First-principles data

| compound | symmetry | method | ΔE(VB1–VB2) [eV] |
|---|---|---|---|
| Ba2PtO4 | I41/acd | r2SCAN | 0.00 |
| ScSbO4 | Cmmm | r2SCAN | 0.62 |
| Ho2OSeF2 | P63/m | r2SCAN | 0.00 |
| NaCa2YCl8 | P2/m | r2SCAN+rVV10 | 0.07 |
| Rb2Ag2ZrS4 | C222 | r2SCAN+rVV10 | 0.20 |
| C17H38N4O3 | P1 | r2SCAN+rVV10 | 0.13 |
| ordered Cs0.5Na0.5BH4 | R-3m | r2SCAN | 0.01 |
| NaTeO2Cl | P21/m | r2SCAN | 0.40 |
| CaLa2SnO6 | R-3 | r2SCAN | 0.29 |
| MgTe | P4/nmm | r2SCAN+rVV10 | 0.30 |
| Sr2PbBiP | P21/m | r2SCAN+rVV10 | 0.52 |
| RbMgScF6 | Imma | r2SCAN | 0.00 |
| MgInAlS4 | Imma | r2SCAN | 0.00 |
| Na2SrMg(PO4)2 | C2/c | r2SCAN | 0.00 |
| BaZn3In2O7 | P63mc | r2SCAN | 0.00 |
| C15H10ClN3O5 | P-1 | r2SCAN+rVV10 | 0.01 |